| formula | symmetry | case | method | remark | result |
|---|---|---|---|---|---|
| ScZnVO4 | Imma | - | r²SCAN | doubtful: the cell's symmetry or starting geometry may have kept it from a lower structure | D(E) averaged from about 0.4 eV below to about 0.4 eV above EF 0.251 states/eV per atom |
| Y3PtAuAgIn3 | P3 | neutral antisite indium on the yttrium sublattice, supercell of 27 atoms | r²SCAN | - | D(E) averaged from about 0.4 eV below to about 0.4 eV above EF 0.392 states/eV per atom |
| SnGeTe | P21/m | - | HSE | - | D(E) averaged from about 0.4 eV below to about 0.4 eV above EF 0.155 states/eV per atom |
| GdCuGe | P63/mmc | Sn substituting for Ge, 1 in 8 | N12 | - | D(E) averaged from about 0.4 eV below to about 0.4 eV above EF 2.155 states/eV per atom; spin polarization near EF -83.27 %; net spin magnetisation per cell 55.58 Bohr magnetons; largest on-site spin moment 6.690 Bohr magnetons |
| Ra2IrNiO6 | Fm-3m | - | GGA-PBEsol | doubtful: the moment doesn't fit the electron count, so bands are partly filled on this k-mesh | D(E) averaged from about 0.4 eV below to about 0.4 eV above EF 0.495 states/eV per atom; spin polarization near EF 1.74 %; largest on-site spin moment 1.614 Bohr magnetons |
| Sc4InBiN2 | P-6m2 | neutral missing bismuth atom, supercell of 32 atoms | r²SCAN | - | D(E) averaged from about 0.4 eV below to about 0.4 eV above EF 0.486 states/eV per atom |
| Sr4TaTi3O12 | Im-3m | neutral O vacancy (next to 1 Ta and 1 Ti), 40-atom cell | BEEF-vdW | - | D(E) averaged from about 0.4 eV below to about 0.4 eV above EF 0.235 states/eV per atom |
| CrFe2GaC | P4/mmm | neutral antisite gallium on the iron sublattice, supercell of 30 atoms | r²SCAN | - | D(E) averaged from about 0.4 eV below to about 0.4 eV above EF 0.619 states/eV per atom; spin polarization near EF -27.33 %; net spin magnetisation per cell 34.74 Bohr magnetons; largest on-site spin moment 2.240 Bohr magnetons |
| Ta2TiC3 | Pmmm | nitrogen atom occupying a carbon lattice site (site 2 of 4), doped with 4.17% nitrogen | r²SCAN | - | D(E) averaged from about 0.4 eV below to about 0.4 eV above EF 0.301 states/eV per atom |
| Ti2WNi | Fm-3m | - | HSE | - | D(E) averaged from about 0.4 eV below to about 0.4 eV above EF 0.405 states/eV per atom |
| In5GaAs2Sb4 | Pm | neutral missing indium atom (site 2 of 5), supercell of 24 atoms | GGA-PBEsol | - | D(E) averaged from about 0.4 eV below to about 0.4 eV above EF 0.454 states/eV per atom |
| Al6As5Se | C2/m | - | AM05 | - | D(E) averaged from about 0.4 eV below to about 0.4 eV above EF 0.285 states/eV per atom |
| Ba6PN2 | P-1 | neutral oxygen interstitial, supercell of 36 atoms | r²SCAN | - | D(E) averaged from about 0.4 eV below to about 0.4 eV above EF 0.402 states/eV per atom |
| TaNbMo2C2 | P3m1 | zirconium atom occupying a tantalum lattice site, 1 in every 4 substituted | r²SCAN | - | D(E) averaged from about 0.4 eV below to about 0.4 eV above EF 0.372 states/eV per atom |
| rock-salt ScN | Fm-3m | Hf substituting for Sc, 3.7% Hf | LAK | - | D(E) averaged from about 0.4 eV below to about 0.4 eV above EF 0.062 states/eV per atom |
| BaNiGe | Pnma | indium atom occupying a germanium lattice site, 1 in every 8 substituted | HSE | - | D(E) averaged from about 0.4 eV below to about 0.4 eV above EF 0.425 states/eV per atom |
| TaW4Mo3 | Pmmm | Cr substituting for Mo (site 1 of 2), 1 in 12 | HSE | - | D(E) averaged from about 0.4 eV below to about 0.4 eV above EF 0.341 states/eV per atom |
| Zr3Te | P4/mmm | - | v2-sregTM | - | D(E) averaged from about 0.4 eV below to about 0.4 eV above EF 0.909 states/eV per atom |
| B11 TiAu | P4/nmm | zirconium atom occupying a gold lattice site, doped with 12.5% zirconium | PBEsol+SOC | - | D(E) averaged from about 0.4 eV below to about 0.4 eV above EF 0.810 states/eV per atom |
| VW2Si6 | I4/mmm | - | rev-vdW-DF2 | - | D(E) averaged from about 0.4 eV below to about 0.4 eV above EF 0.260 states/eV per atom |
| HfTi4C2N3 | R3m | neutral missing hafnium atom, supercell of 40 atoms | r²SCAN-L | - | D(E) averaged from about 0.4 eV below to about 0.4 eV above EF 0.287 states/eV per atom |
| Ta2Sn2S7Se | P3m1 | arsenic atom occupying a sulfur lattice site (site 1 of 7), 1 in every 28 substituted | HSE06+D3(BJ) | - | D(E) averaged from about 0.4 eV below to about 0.4 eV above EF 0.257 states/eV per atom |
| Ba2SrAg2 | P4/mbm | neutral Sr-on-Ba antisite, 30-atom cell | GGA-PBEsol | - | D(E) averaged from about 0.4 eV below to about 0.4 eV above EF 0.759 states/eV per atom |
| Fe3Co4Si | I4/mmm | neutral missing cobalt atom, supercell of 32 atoms | r²SCAN+rVV10 | - | D(E) averaged from about 0.4 eV below to about 0.4 eV above EF 0.307 states/eV per atom; spin polarization near EF -4.60 %; net spin magnetisation per cell 60.36 Bohr magnetons; largest on-site spin moment 3.166 Bohr magnetons |